First-principles data

formula, symmetry, functional, remark, ΔHf [eV atom⁻¹]
AuMgNiY2, Cmmm, LAK, doubtful: it includes the strain energy of another functional's geometry, -0.5
Cd3Ni3Se4, Pm, DFT (r2SCAN), doubtful: it includes the strain energy of another functional's geometry, -0.3